Simulation summary

* a-InGaZnO₄ (low density, 5.24 g/cc), O atom (bonded to 2 Ga and 1 Zn at 1.81 to 1.95 Å), defect-free, quenched sample 8: HSE06 on r²SCAN geometries (remark: such values missed their lab check; a learned potential made the glass) ¹⁷O QCC (C_Q) 4.17 MHz